Q: What does DFT (r2SCAN) give for the (100) facet of tetragonal Cs₂TiBr₅I (I4mm) (3.8 Å thin film)?
A: The electron affinity is 4.57 eV.

Task: estimate the DFT (PBEsol) result for the (110) surface of Fr2TeS2 (Cmc21) (12.8 Å film).
Answer: electron affinity 2.24 eV

Task: estimate the TM result for the (101) facet of tetragonal ThP₂S₆ (P4₂/m) (11.3 Å thin film).
Answer: electron affinity 4.27 eV

Task: estimate the DFT-LDA result for the (100) facet of tetragonal BaZrN₂ (P4/nmm) (6.2 Å thin film).
Answer: electron affinity 1.91 eV

Q: What does HISS give for the (001) facet of orthorhombic SrMgGe (Pnma) (12.7 Å thin film)?
A: The electron affinity is 2.04 eV.

Task: estimate the r2SCAN+rVV10 result for the (010) surface of HgZn2Se3 (Cc) (6.2 Å film).
Answer: electron affinity 4.07 eV

Q: What does HSE12+SOC give for the (100) facet of orthorhombic Zn₅Se₂Te₃ (Imm2) (4.2 Å thin film)?
A: The electron affinity is 2.73 eV.

Q: What does r2SCAN+rVV10 give for the (11-20) facet of trigonal NaFeO₆I (P312) (7.5 Å thin film)?
A: The electron affinity is 6.55 eV.

Task: estimate the DFT (r2SCAN) result for a 2D sheet of monoclinic RhClI₂ (C2/m) (1-layer).
Answer: electron affinity 4.46 eV

Task: estimate the DFT (PBEsol) result for the (010) facet of orthorhombic CsKC₂ (Pnma) (5.9 Å thin film).
Answer: electron affinity 0.69 eV

Task: estimate the DFT (r2SCAN) result for the (11-20) facet of trigonal KNaGe₂As₂ (P3m1) (5.7 Å thin film).
Answer: electron affinity 2.47 eV

Q: What does TASK give for an arsenic-for-phosphorus substitution (AsP) in a sheet of GeP (1-in-18 replacement) (remark: doubtful)?
A: The electron affinity is 4.01 eV.

Q: What does DFT (r2SCAN) give for the (100) facet of tetragonal InGaWO₆ (P-42₁m) (4.7 Å thin film)?
A: The electron affinity is 5.13 eV.

Q: What does hybrid DFT (HSE06) give for a film, in (001) orientation, of TiSe₂ (~8 Å thick, outermost Se replaced by S)?
A: The electron affinity is 5.34 eV.

Task: estimate the DFT (PBEsol) result for the (100) facet of monoclinic CuIrS₂ (C2/m) (11.7 Å thin film).
Answer: electron affinity 3.65 eV

Q: What does DFT (r2SCAN) give for the (11-20) facet of trigonal BaGeOsO₆ (P312) (5.2 Å thin film)?
A: The electron affinity is 3.78 eV.

Task: estimate the DFT (r2SCAN) result for the (001) surface of BaCuAs (P213) (9.9 Å film).
Answer: electron affinity 1.81 eV

Task: estimate the hybrid DFT (HSE06) result for the (100) surface of MgZn2SSe2 (I-4m2) (7.9 Å film).
Answer: electron affinity 3.35 eV

Q: What does r2SCAN+rVV10 give for the (110) surface of FrInO2 (I-42d) (15.7 Å film)?
A: The electron affinity is 2.98 eV.

Q: What does HISS give for the (110) facet of NaFeGe₂O₆ pyroxene (13.1 Å thin film) (remark: not the ground state)?
A: The electron affinity is 4.05 eV.

Task: estimate the DFT (PBEsol) result for the (010) facet of monoclinic Ag₂Cr₂SiS₆ (C2/m) (10.2 Å thin film) (remark: not the ground state).
Answer: electron affinity 4.77 eV

Task: estimate the r2SCAN+rVV10 result for the (110) facet of orthorhombic SnGe₂ (Imma) (6.0 Å thick hydrogen-passivated film).
Answer: electron affinity 3.01 eV

Task: estimate the vdW-DF-cx result for the (010) facet of monoclinic BaWN₃ (C2/m) (7.7 Å thin film).
Answer: electron affinity 1.59 eV

Q: What does AM05 give for the (10-11) facet of trigonal CaMg₂P₂O₈ (P-3) (3.8 Å thin film)?
A: The electron affinity is 2.01 eV.